Calculated properties

Calculations on a neutral vacancy on the Sc sublattice (V_Sc) (site 2 of 3) in MgSc₅Pt₄ [P4/mmm] (40-atom cell, from the pure elements) with PET-OMat-S (machine-learned potential) (remark: doubtful: a label or description may not fit the structure that was computed) yield an E_f of 1.71 eV.
With PET-OMAD-S (machine-learned potential), we obtain for a P substitutional on Si (P_Si) in Ca₃SiO [Pm3̄m] (1 in 7) a substitutional energy of -0.86 eV.
With MACE-MPA-0 (machine-learned potential), we obtain for an In substitutional on Ag (In_Ag) in Ba₄Rh₂Ag [I4̄2d] (1 in 4) a substitutional energy of 0.34 eV.
Calculations on the (101̄0) MnCuGa surface [P6₃/mmc] (10.6 Å film) with r²SCAN yield a density of states within about 0.2 eV of the Fermi energy of 0.527 states/eV per atom, a spin polarization near the Fermi level of -32.17 % and a max. atomic spin moment ms of 3.957 μ_B.